First-principles data

| Compound | Symmetry | Functional | Volume [Å³ per atom] |
|---|---|---|---|
| CuAgGa4As2Te4 | C222 | rVV10 | 28 |
| CrWB8 | Pmmm | HSE06 | 8 |